- LaNbO$_{6}$Pb$_{2}$ (Fm$\bar{3}$m, #225): SCAN harmonic average of the effective mass of holes over crystal directions 0.553 m_0
- Hf$_{2}$O$_{8}$SiSn (I$\bar{4}$m2, #119): DFT (LDA) harmonic average of the effective mass of holes over crystal directions 3.211 m_0
- Al$_{4}$BiSb$_{3}$ (P$\bar{4}$m2, #115): DFT-PBE harmonic average of the effective mass of holes over crystal directions 0.115 m_0, polycrystalline shear modulus in the Voigt-Reuss-Hill approximation 27.27 GPa, Young's modulus E in the Hill approximation 68.51 GPa, elastic stiffness coefficient c$_{11}$ 88.35 GPa, elastic stiffness coefficient c$_{12}$ 18.51 GPa
- BiCl$_{6}$LiTl$_{2}$ (P4/mmm, #123): revPBE harmonic average of the effective mass of holes over crystal directions 0.199 m_0
- magnesia (MgO), external pressure of 4.5 GPa: DFT-r2SCAN harmonic average of the effective mass of holes over crystal directions 0.897 m_0, T$_{m}$ 3521 K; vs experimental value: MgO (cubic, Fm-3m) at ambient pressure: melting point = 2852 °C, or 3125 K
- ordered Ge$_{0.5}$Si$_{0.5}$O$_{2}$ (Cc, #9), -2.4% isotropic strain within the (001) plane: DFT-PBE (remark: doubtful) harmonic average of the effective mass of holes over crystal directions 4.445 m_0
- monoclinic hafnium dioxide (P2$_{1}$/c, #14), -3% [001] uniaxial strain, lateral dimensions fixed: DFT-PBEsol (remark: doubtful) harmonic average of the effective mass of holes over crystal directions 1.803 m_0, E(ε) − E(0) 8.412 meV/atom
- CdO$_{3}$P (R3, #146), +2.4% [0001] uniaxial strain, lateral dimensions fixed: DFT (LDA) (remark: doubtful) harmonic average of the effective mass of holes over crystal directions 5.138 m_0